compound & symmetry & system & functional & remark & substitution energy [eV] \\
\hline
orthorhombic Y$_2$Pd$_4$GaGe$_3$ & C222 & substitutional As impurity at the Ge site (AsGe) (4-fold site), 1 in 9 & DFT-PBEsol & - & 0.12 \\
CrB-type tungsten monoboride & - & substitutional vanadium impurity at the W site, 1 in 14 & DFT-r2SCAN & - & -1.44 \\
TiCu2Al & Fm-3m & Mg substituting for Al, 1 in 8 & SevenNet-0 (machine-learned potential) & - & 0.80 \\
wolframite-type gallium tantalate & - & substitutional Ag impurity at the Ga site (AgGa), 1 in 4 & MACE-MPA-0 (machine-learned potential) & - & 5.68 \\
magnesium metasilicate post-perovskite & - & substitutional Cr impurity at the Mg site (CrMg), 1 in 12 & r2SCAN+rVV10 & doubtful: it includes the strain energy of another functional's geometry & 3.25 \\
monoclinic BaW$_2$O$_6$ & C2/m & substitutional Cs impurity at the Ba site (CsBa), 1 in 4 & DFT-HSE06 & doubtful: it includes the strain energy of another functional's geometry & 5.24 \\
B11 TiAu & P4/nmm & substitutional In impurity at the Ti site (InTi), 1 in 16 & vdW-DF-C09 & doubtful: it includes the strain energy of another functional's geometry & 0.99 \\
CaBiS2Br & C2/m & O substituting for S (4-fold site), 1 in 12 & DFT-r2SCAN & - & -1.06 \\